gaseous PtO, name: platinum monoxide by ωB97M-V//ωB97X-D3(BJ) -> Pt 6s character of the orbital vacated on vertical ionization 49 %, Pt 5d character of the orbital vacated on vertical ionization 35 %, O 2p character of the orbital vacated on vertical ionization 13 %, rms radius of the orbital vacated by ionization without geometry relaxation 1.4 Å